Simulation summary

compound & space group & case & functional & remark & result \\
\hline
P4mm BaTiO$_{3}$(001) slab between two RuO$_{2}$-terminated SrRuO$_{3}$(001) electrodes held at the same potential & - & 13 cation planes thick, ending in BaO, cubic perovskite SrRuO3 strained to fit the film, abrupt single-domain model, planes counted from the interface that the polarization points away from & r2SCAN+rVV10 & not checked against measurements & polar cation–anion off-centring along the film normal in cation layer 13 0.08 angstrom \\
ScSi & Cmcm & stoichiometric crystal & PBEsol + transition-state theory with r2SCAN vibrations & the same calculation in r2SCAN missed its lab check on diffusion in compounds; a lower path may exist & diffusion activation energy Q in the b direction at 300 °C for net transport of entire formula units (not tracer diffusion) 5.08 eV; log10 of the mass-transport (not tracer) diffusion coefficient of whole formula units in cm²/s at 100 °C along the b axis -67.7; log10 of the mass-transport (not tracer) diffusion coefficient of whole formula units in cm²/s at 300 °C along the b axis -43.8; log10 of the mass-transport (not tracer) diffusion coefficient of whole formula units in cm²/s at 400 °C along the b axis -37.1 \\
amorphous multicomponent oxide with In, Ga and Zn cations in a mole ratio of 4:2:3 & - & O atom (bonded to 3 In; 2.86 Å from the defect) at an O vacancy holding one H (charge +1; as H on metal; the missing O was bonded to 3 In; nearest metals In at 2.1 Å, In at 2.2 Å, In at 2.4 Å, In at 3.1 Å and In at 3.2 Å) & DFT (r2SCAN) & not checked against measurements; a learned potential made the glass; without the cell's charged background, about 0.2 eV higher per unit of positive charge; with the core hole its sign may differ & initial-state O 1s core-level binding energy shift relative to the O average in the defect-free film -0.15 eV; initial-state O 1s core-level shift (CLS) from the same atom's binding energy in the pristine structure 0.18 eV \\
Ir/Ir(111), single adatom at an A-type step with alternating Ir and Ti edge atoms & - & - & transition-state theory on PBEsol with r2SCAN+rVV10's prefactor & the same calculation in r2SCAN+rVV10 missed its lab check on barriers; the added element's arrangement is assumed & rate constant k(25 °C) per path for descent of the step by hopping 0.0019 s⁻¹; rate constant k(100 °C) per path for descent of the step by hopping 2.1 s⁻¹; rate constant k(250 °C) per path for descent of the step by hopping 6100 s⁻¹; rate constant k(400 °C) per path for descent of the step by hopping 510000 s⁻¹ \\